Computed values

compound & system & functional & remark & change in the cell's dipole moment on adsorption (positive if its positive end points outward) [e Å] & zero-point correction to the adsorption energy [eV] & harmonic entropy of adsorption (250 °C, 1 bar) [J/(mol K)] \\
\hline
SiOCH model surface of methylated a-SiO2 (2.8 Si-CH3/nm², 1.4 OH/nm²) & trichloro(propyl)silane adsorbed, 1.45 nm² of surface per supercell & r2SCAN+rVV10 & one patch of a glass that a learned potential made; the slab may have a lower form & -0.22 & 0.01 & -179 \\